DFT results

| Crystal | Symmetry | System | Theory | Remark | Top optical phonon [cm⁻¹] |
|---|---|---|---|---|---|
| HfO8SiZr2 | Pmmm, no. 47 | - | MACE-MPA-0 (machine-learned potential) | without LO-TO splitting | 856 |
| AlAsIn2Sb2 | P3m1, no. 156 | under biaxial strain of -1.2% in the (0001) plane | r2SCAN | without LO-TO splitting | 351 |